1. Pca2₁ Hf₀.₅Zr₀.₅O₂ with 6.25% Ce on the cation sites, (111) film, εxx = εyy = -3%, single SQS cell (Hf₁₅Zr₁₅Ce₂O₆₄): r²SCAN+rVV10 average QTAIM atomic charge of Ce 2.41 e, average QTAIM atomic charge of Hf 2.72 e, average QTAIM atomic charge of Zr 2.68 e, average QTAIM atomic charge of O -1.34 e
2. tetragonal (P42/nmc) HfO2 with Ce on 12.5% of the cation sites, with the dopants filling adjacent cation planes in turn, normal to the polar phase's c axis, stress-free, Hf28Ce4O64 cell: r²SCAN+rVV10 (remark: the tetragonal cell is distorted, and is tetragonal only on average) average QTAIM atomic charge of Ce 2.41 e, average QTAIM atomic charge of Hf 2.73 e, average QTAIM atomic charge of O -1.35 e